Computed values

With r2SCAN+rVV10, we obtain for layered hexagonal (held flat) AlN with Hf on 8.33% of the cation sites and C on 8.33% of the anion sites (stress-free, one quasi-random Al44Hf4C4N44 cell) a mean Bader charge of Al of 2.52 e, a mean Bader charge of Hf of 2.29 e, a mean Bader charge of N of -2.46 e and a mean Bader charge of C of -2.86 e.

With r2SCAN+rVV10, we obtain for one He atom in HfO₂ in non-crystalline form (most stable site in a single supercell, center 2.35 Å from the nearest unperturbed host atom, shortest guest–host distance d(He–O) = 2.40 Å, static) (remark: a learned potential made the glass) a Bader charge of He of -0.03 e, a largest displacement of an atom of the glass of 0.06 Å and a strain energy of the glass of 0.01 eV.

Calculations on cadmium on a molybdenum site at a coherent twin boundary (CTB) on (112) in Mo (space group Im-3m) with RPBE on r2SCAN geometries (remark: not checked against measurements) yield a segregation energy (on the site nearest the fault plane, negative if bound) of -0.198 eV and a segregation energy (on the lowest site near the fault, negative if bound) of -0.237 eV.

With r2SCAN+rVV10, we obtain for wurtzite GaN co-doped with Li (12.5% of cation sites) and Nb (12.5% of cation sites) (zero stress, one Ga₃₆Li₆Nb₆N₄₈ SQS supercell, best unconstrained minimum-energy path found for switching 48 f.u.) (remark: not checked against measurements; the saddle is unconfirmed) a switching barrier of 68.1 meV per formula unit.

Calculations on the gas-phase dissociative electron attachment e⁻ + PH(OMe) → PH + OCH3⁻ with PBE0-D3(BJ)//ωB97X-D3(BJ) (remark: not checked against measurements) yield a thermochemical threshold energy at 0 K of 1.82 eV.

Calculations on gaseous Sc(hfac)3 (hfac: hexafluoroacetylacetonato) with PBE0-D3(BJ) yield a Sc-O distance (centre to ligand) of 2.088 Å, an intrinsic atomic orbital charge on the central Sc of 1.50 e and a Bader charge on the central Sc of 2.23 e.

With r2SCAN meta-GGA, we obtain for the substitutional-interstitial Zr-N pair (Zr on the Cu site) in Cu (space group Fm-3m) (108-site supercell, pair separation 4.11 Å, 1 common host neighbor, N coordinated by 6 Cu) a change in the relaxation volume on pairing of 0.4 Å³, a largest displacement of a host atom of 0.18 Å, a Bader charge of Zr of 1.51 e, a shortest Zr-Cu distance of 2.60 Å, a displacement of Zr off the lattice site of 0.03 Å and a Bader charge of N of -1.21 e.

Calculations on an O atom (bonded to 3 Ga; 3.69 Å from the defect) at an O vacancy holding one H (charge -1; as H on metal; the missing O was bonded to 2 In and 1 Ga; nearest metals In at 1.4 Å, In at 1.8 Å, Ga at 2.3 Å, Zn at 3.4 Å and Zn at 3.4 Å) in amorphous In-Ga-Zn-O (In:Ga:Zn = 1:3:2) with r2SCAN meta-GGA (remark: not checked against measurements; a learned potential made the glass; metals trap two of the electrons, and in HSE06 such forms are almost never as stable as charge +1; without the cell's charged background, about 0.2 eV higher per unit of positive charge; with the core hole its sign may differ) yield an initial-state O 1s binding-energy shift (relative to its element's mean in the defect-free film) of 0.88 eV and an initial-state O 1s binding-energy shift (relative to the same atom without the defect) of 0.33 eV.

Calculations on the gas-phase reaction HfCpCl3 + SiH(NH2)3 → HfHCpCl2 + SiCl(NH2)3 (second reactant: a molecular model of a hydride on nitride; surface modeled: silicon nitride) with r2SCAN-D4//ωB97X-D3(BJ) (remark: not checked against measurements; the saddle lies below the separated products; another of the model's groups binds in the highest saddle, which may lie too low) yield an activation enthalpy at 298 K (from separated reactants, singlet path) of 17.0 kJ/mol.

Calculations on a C–Pt defect pair (C_Si–Pt_Si) in diamond cubic Si (charge -1, spin 1/2, about Cs symmetry, nucleus: Si with 1 Pt at 2.34 Å and 3 Si at 2.36 to 2.41 Å, 2.34 Å from the atom with the most spin, mean of 2 alike) with HSE06 hybrid DFT yield a net spin on the atom (in its Voronoi cell) of 0.049 electrons, a net s spin on the atom (in its PAW sphere) of 0.003 electrons, a net p spin on the atom (in its PAW sphere) of 0.009 electrons and a net d spin on the atom (in its PAW sphere) of 0.003 electrons.

With r2SCAN meta-GGA, we obtain for an In atom (bonded to 4 O; to 5 O without the defect; 1.69 Å from the defect) at an O vacancy (charge +2; the missing O was bonded to 1 In, 1 Ga and 1 Zn; nearest metals In at 1.7 Å, Zn at 2.1 Å, Zn at 3.0 Å, Ga at 3.1 Å and Ga at 3.4 Å) in am-InGaZnO₄ (remark: such values missed their lab check, which had only other elements; a learned potential made the glass; includes a lasting rearrangement of the glass) a quadrupole coupling C_Q of ¹¹⁵In of -322 MHz and a field-gradient asymmetry η of 0.58.

Calculations on O vacancy with added F near the amorphous HfO₂/amorphous InGa₃Zn₂O₈ interface (z = 1.0 Å into amorphous HfO₂, with z = 0 at interface 1) with r2SCAN meta-GGA (remark: one site in one model; includes a wider rearrangement of the stack; a lower structure may be missing; not checked against measurements) yield a binding energy (positive if bound) relative to interstitial F 4.0 Å into the amorphous HfO2 (Fermi level at the VBM of amorphous InGa3Zn2O8) of 0.12 eV, a binding energy (positive if bound) relative to interstitial F 4.0 Å into the amorphous HfO2 (Fermi level at mid-gap of amorphous InGa3Zn2O8) of 1.19 eV and a binding energy (positive if bound) relative to interstitial F 4.0 Å into the amorphous HfO2 (Fermi level at the CBM of amorphous InGa3Zn2O8) of 1.19 eV.

With ωB97X-D3(BJ), we obtain for gaseous CuI⁻ (doublet, anion of: copper monoiodide) a Cu-I distance of 2.516 Å.

Calculations on a F–Mg defect pair (F_O–Mg_Al) in α-Al₂O₃ (lowest formation energy configuration for each q) with DD-r2SCAN (remark: the pair may not be bound; not checked against measurements) yield a relaxation volume (charge -2, Fermi level at the valence band top) of 10.9 Å³, a relaxation volume (charge -2, Fermi level at the conduction band bottom) of -5.2 Å³, a slope of the formation energy with tensile biaxial strain in the (001) plane (charge -2, Fermi level at the valence band top) of -511 meV/%, a slope of the formation energy with tensile strain under uniaxial stress along [100] (charge -2, Fermi level at the valence band top, minimum over orientations) of -204 meV/% and a slope of the formation energy with tensile strain under uniaxial stress along [100] (charge -2, Fermi level at the valence band top, maximum over orientations) of -159 meV/%.

With r2SCAN + Boltzmann transport, we obtain for MnP-type NiSi(010) with one Ni adatom per surface cell (surface unit cell of area 114 Å²) (remark: this method missed its lab check on pure metals) a diffuseness 1 - p of electron scattering (share of drift momentum lost, 0 if specular) of 0.598, an added resistivity times thickness per surface of a thick film (averaged over current directions) of 12.97 μΩ cm nm, an added resistivity times thickness per surface of a thick film (current along [100]) of 10.66 μΩ cm nm, an added resistivity times thickness per surface of a thick film (current along [001]) of 15.28 μΩ cm nm, a diffuse-scattering cross-section per defect of 23.4 Å² and a rise in resistivity times thickness over the clean surface's, scaled to one defect per nm² of 5.06 μΩ cm nm.

Calculations on one Pt atom on free-standing monolayer 1H-MoTe2 with one Mo vacancy (where it lands, in a periodic sheet of 62 atoms) with r2SCAN+rVV10 yield a highest filled level relative to the vacuum (on the atom's side) of -4.73 eV and a lowest empty level relative to the vacuum (on the atom's side) of -4.19 eV.

Calculations on single Mo atom on freestanding 1T-PtS₂ monolayer with two S vacancies at nearest sites on opposite faces (as adsorbed, periodic sheet model with 46 atoms) with r2SCAN+rVV10 yield a highest filled level relative to the vacuum (on the atom's side) of -5.79 eV and a lowest empty level relative to the vacuum (on the atom's side) of -5.43 eV.

With optB88-vdW//rev-vdW-DF2, we obtain for the reaction TiHNCl* → TiNCl* + H* on N/Ti-terminated TiN(100) (remark: this method puts whole depositions too far uphill) a reaction energy (each species adsorbed separately) of 1.20 eV.

With r2SCAN meta-GGA, we obtain for a Ga atom (with a share of the trapped electrons; neighbours O at 1.82, 1.90 and 1.90 Å; nearest metal Ga at 2.36 Å; 1.72 Å from the defect) at an O vacancy (charge 0; the missing O was bonded to 3 Ga; nearest metals Ga at 1.5 Å, Ga at 1.7 Å, Ga at 2.7 Å, Zn at 3.1 Å and Zn at 3.2 Å) in amorphous oxide of Ga and Zn in the atomic ratio 1:1 (remark: such values missed their lab check; a learned potential made the glass) a quadrupole coupling C_Q of ⁷¹Ga of -18.4 MHz and a field-gradient asymmetry η of 0.04.

With harmonic transition-state theory on r2SCAN+rVV10//rev-vdW-DF2, we obtain for the reaction CH3C(C)CC(CH3)CO* → CH3C(C)CCCH3* + CO* on Ru(10-11) (remark: the same calculation in rev-vdW-DF2 missed its lab check on barriers) a log10 of the forward rate constant in s⁻¹ (200 °C) of 2.2, a log10 of the forward rate constant in s⁻¹ (300 °C) of 4.3, a log10 of the forward rate constant in s⁻¹ (400 °C) of 5.8 and a log10 of the backward rate constant in s⁻¹ (300 °C, per site at unit coverages) of -0.5.

Calculations on an O atom (neighbours Ga at 1.90 Å (which has 4 O), In at 2.06 Å (4 O), In at 2.14 Å (6 O); 2.94 Å from the defect) at an O vacancy holding one H (charge +1; as H on metal; the missing O was bonded to 1 In, 1 Ga and 1 Zn; nearest metals Ga at 1.8 Å, In at 2.3 Å, Zn at 2.6 Å, Ga at 3.3 Å and Zn at 3.5 Å) in amorphous In-Ga-Zn-O (In:Ga:Zn = 2:1:1) with r2SCAN meta-GGA (remark: such values missed their lab check; a learned potential made the glass) yield a quadrupole coupling C_Q of ¹⁷O of 5.01 MHz and a field-gradient asymmetry η of 0.68.

Calculations on a free-standing 0.55 nm diameter [100] nanowire of CoAl (space group Pm-3m) (6 atoms per repeat, as Al3Co3) with RPBE on rescaled PBEsol geometries (remark: this method missed its lab check on elements' work functions) yield a work function of 4.04 eV.

With r2SCAN meta-GGA, we obtain for an In atom (bonded to 5 O; 3.79 Å from the defect) at an O vacancy holding one H (charge -1; as H on metal; the missing O was bonded to 2 Ga and 1 Zn; nearest metals Ga at 1.8 Å, Zn at 1.9 Å, Ga at 2.7 Å, Ga at 3.1 Å and Ga at 3.4 Å) in amorphous In-Ga-Zn-O (In:Ga:Zn = 1:1:4) (remark: such values missed their lab check, which had only other elements; a learned potential made the glass; it may ionize in a larger cell; metals trap two of the electrons, and in HSE06 such forms are almost never as stable as charge +1) a quadrupole coupling C_Q of ¹¹⁵In of 213 MHz and a field-gradient asymmetry η of 0.12.

With B2GP-PLYP-D3(BJ)//ωB97X-D3(BJ), we obtain for the dissociative (e,2e) reaction of gas-phase RuOF₄ leading to neutral RuOF₃ and the F⁺ ion (remark: not checked against measurements) a thermochemical threshold energy at 0 K of 20.49 eV.

With a collision-limit estimate on ωB97M(2)//PBE0-D3(BJ), we obtain for the gas-phase reaction Ni(mmp)2 → Ni(mmp) + mmp (mmp: 1-methoxy-2-methyl-2-propoxo) (remark: not checked against measurements) a log10 of an upper bound on the high-pressure rate constant in s⁻¹ (200 °C) of -23.3, a log10 of an upper bound on the high-pressure rate constant in s⁻¹ (300 °C) of -15.5 and a log10 of an upper bound on the high-pressure rate constant in s⁻¹ (400 °C) of -10.1.

Calculations on a B vacancy defect in cubic BN (charge -1, spin 1, about Cs symmetry, nucleus: N with 3 B at 1.49 to 1.51 Å, 2.76 Å from the atom with the most spin) with HSE06 hybrid DFT yield an isotropic ¹⁴N hyperfine coupling a of 19.9 MHz, an axial ¹⁴N hyperfine coupling b (A∥ = a + 2b) of 9.68 MHz, a quadrupole coupling eQVzz/h of ¹⁴N of -0.55 MHz, a field-gradient asymmetry η of 0.58, a net spin on the atom (in its Voronoi cell) of 0.360 electrons and a net s spin on the atom (in its PAW sphere) of 0.018 electrons.

Calculations on an O atom (bonded to 2 In and 2 Zn at 2.05 to 2.35 Å) in amorphous In-Ga-Zn-O (In:Ga:Zn = 1:1:2) (defect-free quenched configuration #6) with r2SCAN with semicore states (remark: such values missed their lab check; a learned potential made the glass) yield a quadrupole coupling C_Q of ¹⁷O of -3.99 MHz.

Calculations on an isolated system of one neutral sulfur atom and one neutral chlorine atom (lowest-energy state found, with respect to the isolated atoms) with scalar-relativistic PBE0 (remark: not checked against measurements) yield an interaction energy (0.15 Å apart) of 9743.6 eV, an interaction energy (0.2 Å apart) of 5604.1 eV, an interaction energy (0.25 Å apart) of 3531.2 eV, an interaction energy (0.3 Å apart) of 2412.4 eV, an interaction energy (0.35 Å apart) of 1749.9 eV and an interaction energy (0.4 Å apart) of 1246.1 eV.

Calculations on Pca2_1 ZrO₂:Mo with 6.25% Mo and 3.12% charge-compensating vacancies, both on the cation sublattice (zero external stress, single Zr₂₉Mo₂O₆₄ SQS cell, concerted ferroelectric switching via tetragonal geometry) with DFT-LDA (remark: not checked against measurements) yield a switching barrier of 39.9 meV per formula unit, an energy of the reversed state relative to the start, with the dopants left in place of 3.9 meV per formula unit and a spontaneous polarization (half the charge switched along c) of 56.9 μC/cm².

With DD-r2SCAN, we obtain for a vacancy of As in zinc-blende GaAs (space group F-43m) (in its lowest form at each charge) a transition level above valence band (+1/-1) of 0.76 eV, a pressure coefficient of the transition level's height above the valence band (+1/-1) of -56 meV/GPa and a pressure coefficient of the transition level's depth below the conduction band (+1/-1) of 170 meV/GPa.

With ωB97M-V//ωB97X-D3(BJ), we obtain for gaseous SiF(OSiH3) (name: fluoro(siloxo)silicon) a change in the cation's energy on relaxing from the neutral's geometry of -0.80 eV.

Calculations on the tetragonal (P42/nmc) phase of ZrO₂ doped with Ga on 6.25% of cation sites, with 1.56% of the O sites vacant for charge compensation (lattice-matched to the polar phase's (111) plane under +2% biaxial strain, own minimum-energy orientation, cation disorder from a single Zr₃₀Ga₂O₆₃ SQS) with DFT-LDA (remark: not checked against measurements; the tetragonal cell is distorted, and is tetragonal only on average) yield a shortest edge of the pseudocubic cell of 5.055 Å, a middle edge of the pseudocubic cell of 5.065 Å and a longest edge of the pseudocubic cell of 5.163 Å.